First-principles data

Q: What does r2SCAN-L give for Cu3O2 in R-3m, rhombohedral?
A: The density of states within about 0.2 eV of the Fermi level is 0.438 states/eV per atom, the spin polarisation near the Fermi level is -9.27 % and the largest spin moment on one atom is 0.213 μB.